Simulation summary

- Ru(0001) + 1.0 Cl nm⁻² (terrace), etch step *Ru + *Cl → RuCl(g) (the Ru is an adatom, and takes Cl from the terrace), cell area 1.01 nm²: RPBE//r2SCAN+rVV10 (remark: not checked against measurements; a structure isn't fully relaxed; its electronic state is in doubt; the open-shell product is less sure) product desorption energy 4.15 eV
- bare TiN(100) slab, bis(tert-butylimido)bis(dimethylamido)molybdenum adsorbed on a full inhibitor layer of butylphosphonic acid (bound by BuPO3H2 → PC4H10O3* + ½ H2; 5.6 per nm²), supercell area of 1.78 nm²: optB88-vdW//r2SCAN+rVV10 (remark: not checked against measurements; its electronic state is in doubt) molecular adsorption energy (negative if bound) -0.82 eV
- aqueous conversion of [Sn(C2H8NO)(OH)(H2O)3]²⁺ (roughly square pyramidal, singlet, ligand bound by 1 alcohol OH, protonated at amine N and coordinated alcohol O) to [Sn(C2H8NO)(OH)(H2O)2]²⁺ (seesaw, singlet, ligand bound by 1 alcohol OH, protonated at amine N and coordinated alcohol O), balanced by liquid water; ligand, in any protonation state: ethanolamine: PBE0-D3(BJ)/SMD//B3LYP-D4 with no outer waters (remark: not checked against measurements) standard Gibbs energy change at 25 °C 0.8 kJ mol⁻¹
- the Sc adatom on Al/Sc-terminated C15 Al2Sc(110), ideal cut, lowest-energy termination: r2SCAN (remark: this method missed its lab check on pure metals' adatoms; its lowest form is Sc on Al's site plus Al adatom; no saddle was resolved above the path's highest minimum; the saddle point is unconfirmed; uses lower magnetic states in which it wasn't relaxed; this ideal face wouldn't be stable in equilibrium) barrier height for migration along the [-110] direction 1.79 eV, Q_∥ (E_f + E_m) for diffusion parallel to [-110], stoichiometric crystal at 300 °C 2.38 eV, ΔE_mig (∥ [-110], relative to lowest metastable state on path) 1.38 eV
- ZnO (P63mc) with Sr on 6.25% of the Zn sites (2.6×10²¹ cm⁻³), periodic array of neutral dopants, at the undoped r2SCAN lattice, no spin-orbit coupling: TASK on r2SCAN geometries (remark: not checked against measurements) energy shift of the top of the valence band on doping, with the cores of the host atoms lined up 0.074 eV, retained spectral weight at the valence band maximum (VBM) 79 %, Sr character of the VBM 0.4 %, E_C(doped) − E_C(undoped) with the host cores aligned 0.174 eV, conduction-band-edge spectral weight after doping 89 %, Sr character of the CBM 1.3 %
- neutral Mg atom interacting with a neutral Ge atom in vacuum, ΔE = E_pair − ΣE_atom, lowest electronic state identified: scalar-relativistic LDA (remark: not checked against measurements) energy relative to the separated atoms at R = 0.5 Å 762.2 eV, energy relative to the separated atoms at R = 0.6 Å 448.6 eV, energy relative to the separated atoms at R = 0.7 Å 266.1 eV, energy relative to the separated atoms at R = 0.8 Å 157.8 eV, energy relative to the separated atoms at R = 0.9 Å 96.44 eV, energy relative to the separated atoms at R = 1 Å 61.40 eV
- 3C-silicon carbide (space group F-43m), Ta incorporated on the C sublattice, +3 charge state, Ta relaxes to an interstitial-like position next to the vacated site, phonon scattering by free carriers not included: PBEsol (partly with r2SCAN force constants) + T-matrix and Boltzmann transport (remark: the same calculation in r2SCAN missed its lab check on dopants that give free carriers; the defect's scattering is probably a little low; may not be converged in the phonon mesh) defect concentration n_d that lowers κ_L by 10% at 300 K 7.9e+17 per cm³, defect concentration n_d that lowers κ_L by 50% at 300 K 1.5e+19 per cm³
- amorphous InGaZnO4, O atom (bonded to 1 In, 1 Ga and 1 Zn; to 2 In, 1 Ga and 1 Zn without the defect; 3.79 Å from the defect) at interstitial H (charge +1; as a hydroxyl; nearest metals Zn at 2.5 Å, Ga at 2.5 Å, In at 2.6 Å, Zn at 2.6 Å and In at 2.9 Å): r2SCAN (remark: such values missed their lab check; a learned potential made the glass; includes a lasting rearrangement of the glass) electric quadrupole coupling constant C_Q of the O-17 nucleus -2.56 MHz, quadrupole asymmetry parameter η 0.63
- porous low-k organosilicate glass (SiCOH) with two methyl groups per three Si atoms (simulated as Si27C18O45H54), reaction Si-CH3 + NH3 → Si-NH2 + CH4 of one molecule with one Si-CH3 bond, minimum encountered when sampling such bonds: PBE0-D3(BJ) on r2SCAN+rVV10 geometries (remark: barely checked against measurements; the glass is a bond-switching model; probably about 0.2 eV too low, to judge by coupled cluster on molecules) transition-state energy relative to the gas-phase molecule and pristine glass 1.99 eV
- M-phase (P21/c) ZrO2 (111) film with 5 layers of metal ions and vacuum on both sides, 49 Å² surface cell, 1 HF added to each of the top and bottom faces: r2SCAN+rVV10 (remark: not checked against measurements) average bond length of 4-fold coordinated surface O 2.21 Å, mean QTAIM charge of surface O with 4 nearest-neighbour cations -1.35 e, ⟨M–OH⟩ bond length for surface OH shared by 2 metal centers 2.15 Å, average Bader charge on surface OH groups coordinated to 2 metal atoms -0.67 e
- the reaction cyclo[C(CHC)CCCHCHCH]* + O* → cyclo[C(CC)CCCHCHCH]* + OH* on Mo(321): r2SCAN+rVV10//rev-vdW-DF2 (remark: not checked against measurements) Δ_rE for separately adsorbed species 0.57 eV
- Si–N bond-breaking reaction between OH⁻ and a cluster mimicking silicon nitride (Si(OH)3-NH2) under aqueous conditions, explicit solvation by 4 further H2O, 1 mol dm⁻³ etchant, by an associative mechanism: ωB97M-V/C-PCM//B3LYP-D4 (remark: this method missed its lab check; the change with temperature is unreliable; ωB97M-V's Si-N barriers are far below those from measured etch rates) log10 of the per-bond transition state theory rate in s⁻¹ at 80 °C in 1 M etchant 5.1
- clean AlAs (110), neutral Zn atom on Al's site, surface supercell of 1.36 nm²: r2SCAN+rVV10 Bader charge of the Zn atom (in the top atomic layer) 0.54 e, Bader charge of the Zn atom (in the second atomic layer) 0.58 e, Bader charge of the Zn atom (in the third atomic layer) 0.58 e, Bader charge of the Zn atom (in the fourth atomic layer) 0.59 e, Bader charge of the Zn atom (in the sixth atomic layer) 0.59 e
- V_O defect in the interface region of a-SiO2 on a-InGaZnO4, interface model 2, 2.1 Å from interface 2 in a-InGaZnO4, coordinated by 1 Ga, 2 In and 1 Zn: HISS (remark: one site in one model; shallow levels aren't counted; a lower structure may be missing) lowest-formation-energy charge state across the whole amorphous InGaZnO4 band gap 2 e
- gas-phase dissociative electron attachment e⁻ + Si(nPr)(OMe) → Si(OMe)⁻ + nPr: B2GP-PLYP-D3(BJ)//ωB97X-D3(BJ) (remark: not checked against measurements) 0 K thermochemical limit for the reaction 2.51 eV
- gas-phase ion-pair formation e⁻ + Ir(acac)2 → Ir(acac)⁺ + acac⁻ + e⁻, acac: acetylacetonato: ωB97M-V//ωB97X-D3(BJ) (remark: not checked against measurements) 0 K thermochemical limit for the reaction 9.07 eV
- clean Ru(0001) vs. SiOCH modelled as methylated a-SiO2 with 2.8 Si-CH3/nm² and 1.4 OH/nm², initial uptake of bis(ethylcyclopentadienyl)ruthenium after the inhibitor 3-hexyne (100 Pa; a layer with a one-molecule gap in each cell wherever it stays), precursor pressure at the surface 10 Pa: transition-state theory on optB88-vdW//r2SCAN+rVV10 (no better than guessing on published processes) (remark: r2SCAN+rVV10 missed its lab check on sticking probabilities; first steps on ideal surfaces, not a film's selectivity; one patch of a glass that a learned potential made; the limits are for a further step that takes 1 s or no time; the slab may have a lower form; this approach missed its lab check on selectivity; uptake on Ru(0001) is rough; uptake on SiOCH may be too high) lower limit of log10 of the uptake-rate ratio Ru(0001)/SiOCH at 150 °C 8.9, upper bound for the uptake rate on Ru(0001) relative to that on SiOCH, as log10, at 150 °C 12.6
- SiMe2Cl2 adsorbed on bare NiAl(110), molecularly adsorbed at 1.08 per nm²: vdW-DF2 (remark: the same calculation in r2SCAN+rVV10 missed its lab check; at best metastable, as a reacted form is lower in r2SCAN+rVV10) adsorption energy E_ads (negative = exothermic) -0.38 eV
- methylated a-SiO2 slab modeling SiOCH, bearing 2.8 Si-CH3 groups and 1.4 OH groups per nm², trimethylaluminium adsorbed, supercell area of 1.45 nm²: optB88-vdW//r2SCAN+rVV10 (remark: not checked against measurements; one patch of a glass that a learned potential made; the slab may have a lower form) molecular adsorption energy (negative if bound) -1.03 eV
- anatase titania, Br incorporated on the O sublattice: DD-RSH-CAM (remark: this method missed its lab check) (3+/5+) charge transition level above the VBM 1.96 eV, (3+/5+) charge transition level below the CBM 2.70 eV, (1+/3+) charge transition level above the VBM 2.13 eV, (1+/3+) charge transition level below the CBM 2.53 eV, (0/1+) charge transition level above the VBM 4.34 eV, donor ionization energy (0/1+) 0.32 eV
- surface reaction BHBr_ads → BH_ads + Br_ads on single-crystal W(110): r2SCAN+rVV10//rev-vdW-DF2 (remark: the same calculation in rev-vdW-DF2 missed its lab check) activation barrier relative to the adsorbed reactant 0.17 eV
- amorphous oxide of In and Ga in the atomic ratio 2:1, O atom (bonded to 3 In at 2.05 to 2.15 Å), quenched sample no. 2, free of defects: r2SCAN with semicore states (remark: such values missed their lab check; a learned potential made the glass) electric quadrupole coupling constant C_Q of the O-17 nucleus 4.46 MHz
- Ge(100)-(2×1), with one OH and one H on each dimer, and every OH on the same side of the row, reaction O-H* + AlCl3 → O-AlCl2* + HCl (first ligand exchange), 1.28 nm² cell: RPBE//r2SCAN+rVV10 (remark: not checked against measurements) precursor-state adsorption energy before reaction (negative = bound) -1.11 eV, energy of the separated products relative to the separated reactants -0.43 eV, E(adsorbed products) − E(separated reactants), before desorption -0.20 eV, desorption energy of the gaseous product -0.24 eV
- a 2-atom W cluster on Si(100)-(2×1), with one NH2 and one H on each dimer, and every NH2 on the same side of the row, lowest form found, including any reaction with the surface: rev-vdW-DF2 (remark: the same calculation in r2SCAN+rVV10 missed its lab check; may include a change of the surface itself; an atom lies within the surface; it reacts with the surface, and a lower structure may well be missing) excess energy per atom relative to the bulk metal 2.87 eV, E_b/n relative to isolated gas-phase atoms (positive = bound) 5.86 eV
- rutile-phase TiO2, coherent (111) epilayer on MoO2, C2/c symmetry, axes referred to the ideal rutile cell, a ≤ b: LDA (remark: not checked against measurements) a-axis length 4.689 Å, lattice parameter b 4.689 Å, lattice constant c 2.895 Å, formula-unit volume 31.77 Å^3, greatest deviation of any interaxial angle from 90° 3.1 deg
- diamond (carbon), substitutional Br dopant, q = +1, no scattering by free electrons or holes: r2SCAN + T-matrix and Boltzmann transport (remark: this method missed its lab check on dopants that give free carriers) defect concentration n_d that lowers κ_L by 10% at 300 K 9e+17 per cm³, defect concentration n_d that lowers κ_L by 50% at 300 K 1.3e+19 per cm³
- H interstitial in amorphous Ga-Zn-O (Ga:Zn = 2:1), E_F at CBM, ½H2 as reference state, 168-atom structure no. 7: HSE06 (relaxed in HSE06) (remark: a learned potential made the glass; not checked against measurements) formation energy at the most stable site in charge state +1 -0.29 eV, formation energy at the energetically preferred site for net charge -1, taking only the hydride form for the -1 state 0.16 eV
- SiH2Cl2 adsorbed on hydroxylated β-Ga2O3(010), with 5.8 terminal OH and 5.8 bridging OH per nm², coverage 0.73 per nm², intact: rev-vdW-DF2//r2SCAN+rVV10 (remark: not checked against measurements; at best metastable, as a reacted form is lower in r2SCAN+rVV10; a bond of the surface opens) adsorption energy E_ads (negative = exothermic) -0.72 eV
- elementary step CO2* → CO* + O* on β-Mo2N(001) (Mo/N termination): rev-vdW-DF2 (remark: this method missed its lab check; the barrier may be too low, as DFT didn't follow the whole path) activation barrier relative to the adsorbed reactant 0.58 eV, transition-state energy referenced to the vapor-phase reactant -1.35 eV
- amorphous In-Ga-Zn oxide (In:Ga:Zn = 5:1:6), In atom (bonded to 6 O; 2.56 Å from the defect) at interstitial H (charge -1; as a hydroxyl; nearest metals In at 2.5 Å, In at 2.6 Å, Zn at 2.6 Å, Zn at 2.7 Å and In at 2.9 Å): LAK on r2SCAN geometries (remark: such values missed their lab check, which had only other elements; a learned potential made the glass; it may ionize in a larger cell; metals trap two of the electrons, and in HSE06 such forms are almost never as stable as charge +1; includes a lasting rearrangement of the glass) QCC C_Q for In-115 271 MHz
- beta-Si3N4 (space group P63/m), C on N's site next to P on Si's site, charge 0, on the N site with 3 Si at 1.73 to 1.74 Å, atom: P with 1 C at 1.66 Å and 3 N at 1.69 Å, part of the defect: r2SCAN ΔSCF (remark: such values missed their lab check, which had only other elements) ΔE_B(P 2p) relative to P_Si (q = +1) -1.61 eV, P 2p initial-state CLS vs. P_Si (q = +1) -1.51 eV, final-state contribution to the P 2p core-level shift relative to P on the Si site in charge state +1 -0.10 eV
- the gas-phase dissociative electron attachment e⁻ + RhOI → RhI⁻ + O: ωB97M-V//ωB97X-D3(BJ) (remark: not checked against measurements; unsure, as CCSD(T) disagrees) 0 K thermochemical limit for the reaction 1.75 eV